Computed values

* FeB-type manganese monoboride: revPBE magnetic moment 0.95 μB per atom [lab value: saturation moment per atom = 0.96 μB]